r²SCAN+rVV10 run on Fm-3m CaSe(100) on Pnma GeSe(100) finished: interface separation energy = 0.40 J/m2, shortest nearest-neighbour distance across the interface = 3.17 Å, potential step due to the interface dipole = -0.44 eV
r2SCAN meta-GGA run on amorphous Al2O3 with a WZr overlayer (remark: a learned potential made the glass; this method failed a lab check: effective work function on HfO₂) finished: effective work function = 3.711 eV
r2SCAN meta-GGA run on amorphous HfSiO4 with an Ir3Mo overlayer (remark: a learned potential made the glass) finished: Φ_m of the separated electrode = 4.675 eV, work of separation with slabs frozen at the interface geometry = 1.352 J/m2
r²SCAN+rVV10 run on Pd (111)/TiAl-terminated Ti3AlN (001) stack finished: equilibrium interface separation d_eq = 1.96 Å
r2SCAN meta-GGA run on amorphous HfSiO4 with a crystalline Ta3ZrN4 overlayer, with 2 interfacial O atoms per nm² (remark: a learned potential made the glass) finished: Φ_m of the separated electrode = 5.686 eV, work of separation with slabs frozen at the interface geometry = 1.552 J/m2
r²SCAN+rVV10 run on Nb2O5 (100)/CsO (011) interface finished: interface separation energy = 0.45 J/m2, shortest nearest-neighbour distance across the interface = 3.10 Å, potential step due to the interface dipole = 3.04 eV
r²SCAN+rVV10 run on InGaSb2 (100) [zincblende (110)]/WSe2 (0001) interface finished: interface separation energy = 0.24 J/m2, shortest nearest-neighbour distance across the interface = 3.43 Å, potential step due to the interface dipole = -0.01 eV
r²SCAN+rVV10 run on Fe3Si (100)/AlInN2 (100) [wurtzite (11-20)] interface (remark: this method failed a lab check: work of separation) finished: interface separation energy = 2.77 J/m2
r²SCAN+rVV10 with HSE06 band edges run on V3Ge (100)/AgYTe2 (100) (remark: this method failed a lab check: a barrier's change between two metals on one substrate) finished: electron Schottky barrier = 0.55 eV, hole Schottky barrier = 0.89 eV
r²SCAN+rVV10 run on P42/nmc HfO2(001) on P-6m2 WN(10-12), which rearranged (remark: an idealized interface; this method failed its lab check) finished: inverse interface capacitance 1/C_i (ions frozen) = -0.7 m²/F, clamped-ion equivalent oxide thickness change ΔEOT = -0.2 Å
r²SCAN+rVV10 run on LuPd (110)/CaZn2P2 (0001) interface (remark: this method failed a lab check: work of separation) finished: interface separation energy = 1.80 J/m2
r²SCAN+rVV10 with HSE06 band edges run on C2/m As2Te3(001) on Cmc21 HfGeTe4(010) finished: VBO (As2Te3 − HfGeTe4) = -0.06 eV, CBO (As2Te3 − HfGeTe4) = -0.05 eV
r²SCAN+rVV10 with HSE06 band edges run on NdHg (111)/RhF3 (01-12) (remark: this method failed a lab check: a barrier's change between two metals on one substrate; 4f levels left out) finished: electron Schottky barrier = 2.01 eV, hole Schottky barrier = 1.19 eV
r²SCAN with HSE06 band edges run on HfNi2Si2/ZnO (000-1) contact (remark: this method failed its lab check) finished: electron Schottky barrier = -0.56 eV, hole Schottky barrier = 3.06 eV
r²SCAN+rVV10 run on I-42d CuInTe2(001) on F-43m AlSb(100), fit 2 (remark: not checked against measurements) finished: VBO (CuInTe2 − AlSb) = 0.57 eV, CBO (CuInTe2 − AlSb) = -0.40 eV
r²SCAN+rVV10 with HSE06 band edges run on BeO (10-10) with a Mg2Si (111) overlayer finished: VBO (Mg2Si − BeO) = 5.34 eV, CBO (Mg2Si − BeO) = -3.72 eV